Computed values

Within HSE06 on r2SCAN geometries, In-site-doped In2O3 (Ia-3) with [Sb]/([Sb] + [In]) = 3.12% (9.5×10²⁰ cm⁻³) (dopants: neutral and periodic, site neighbors: 6 O, lattice: undoped r2SCAN, site symmetry: -3, SOC: off) (remark: not checked against measurements; another form is close in energy, and other methods may prefer it) is found to have a Fermi level above the conduction band edge (undoped host with as many electrons in jellium) of 1.783 eV.

Au(100) slab, initially bare, with F surface coverage of 23.8 atoms per square nanometre (1.34 nm^2 surface supercell) was studied in r2SCAN+rVV10 (remark: a rebuilt layer, which a real surface needn't reach), where its number of broken back bonds in the cell equals 50.

Within harmonic transition-state theory on r2SCAN+rVV10//rev-vdW-DF2, the reaction Ru(CH3)Cp(CO)2* → Ru(CH3)(CO)2* + (Cp)* on Ru(0001) precovered with 7.5 CO per nm² (cell cross-section 1.59 nm^2) (remark: the same calculation in rev-vdW-DF2 missed its lab check on clean surfaces' barriers; the barrier may be too high, as the path starts above the reactants' lowest state; the path may rise further; only an estimate, as no saddle converged; may be too fast, as any rise to the separated fragments isn't counted) is found to have a log10 of the forward rate constant in s⁻¹ (200 °C) of 0.6, a log10 of the forward rate constant in s⁻¹ (300 °C) of 2.8, a log10 of the forward rate constant in s⁻¹ (400 °C) of 4.3 and a log10 of the reaction probability per collision from the gas (300 °C, if the layer doesn't block it) of 0.0.

An ordered monolayer of the thiol C10H5F17S (R-SH → RS* + H*, R = 1H,1H,2H,2H-perfluorodecyl, H* on a surface anion) on bare GaN(10-10) (3.04 molecules per nm², 1 per cell) was studied in rev-vdW-DF2 (remark: this kind of calculation missed its lab check; such changes were mostly too negative), where its change in work function on coating (the step in the vacuum level, with no band bending) equals 0.16 eV.